First-principles data

According to HSE06, BaMg2F6 (space group Fm-3m) has a computed band-gap energy of 9.65 eV.